Q: What does r2SCAN give for the (10-10) surface of Y2Ge (P-62m) (remark: on (10−10), next to Y)?
A: The barrier to splitting adsorbed CH4 in r2SCAN is 0.79 eV, the barrier to splitting gaseous CH4 in r2SCAN is 0.558 eV, the energy of CH4's fragments side by side in r2SCAN is -1.40 eV and the transition-state energy for splitting CH4 in r2SCAN is 0.56 eV.

Task: estimate the r2SCAN+rVV10 result for orthorhombic Nb2CaO4 (Pbcm, no. 57).
Answer: bulk modulus 171 GPa

Task: estimate the HSE06 with independent particles, at long wavelengths result for orthorhombic Cd2HgSe2S (Cmc21, no. 36) (wavelength: 589).
Answer: long-wave refractive index by independent particles on HSE06's bands 2.48 and long-wave birefringence by independent particles on HSE06's bands 0.016

Q: What does r2SCAN+rVV10 give for NaCrSe2 (R-3m)?
A: The shear modulus is 36 GPa and the Young's modulus is 89 GPa.

Q: What does r2SCAN give for monoclinic AcN2 (C2/c, no. 15)?
A: The volume is 16.1 Å³/atom.

Q: What does r2SCAN+rVV10 give for the (0 2 1) surface plane of orthorhombic RhYO3 (Pnma, no. 62)?
A: The surface energy is 2.25 J/m2.

Q: What does r2SCAN give for the (0001) surface plane of rhombohedral MgHfO3 (magnesium hafnate) (R-3, no. 148)?
A: The ionization energy is 6.05 eV.

Q: What does r2SCAN give for the (1 0 0) surface plane of cubic ordered V3Ge0.5Si0.5 (Pm-3, no. 200)?
A: The surface energy is 2.52 J/m2.